Calculated properties

[PBE] hexagonal Zr2TiO3 (P-62m): net spin moment = 0.00 μ_B/atom
[r2SCAN] FeMoO5 (Cm): net spin moment = 0.00 μ_B/atom
[LDA] orthorhombic CoRuP (Pnma): net spin moment = 0.00 μ_B/atom
[r2SCAN] hexagonal Mo2BP (P63/mmc): net spin moment = 0.00 μ_B/atom
[r2SCAN] orthorhombic SrY2S4 (Cmcm): net spin moment = 0.00 μ_B/atom
[r2SCAN] Cs2AlVF6 (I4/mmm): net spin moment = 0.40 μ_B/atom
[r2SCAN] trigonal Ba4Ta2O9 (P321): net spin moment = 0.00 μ_B/atom
[PBEsol] fcc scandium dihydride: net spin moment = 0.00 μ_B/atom
[r2SCAN] anyuiite (AuPb2): net spin moment = 0.00 μ_B/atom
[r²SCAN+rVV10] orthorhombic Cs2LiAlSb2 (Ibam): net spin moment = 0.00 μ_B/atom
[r²SCAN+rVV10] rhombohedral Ba2SeI2 (R-3m): net spin moment = 0.00 μ_B/atom
[r²SCAN+rVV10] trigonal Ni2MnS2 (P-3m1): net spin moment = 0.62 μ_B/atom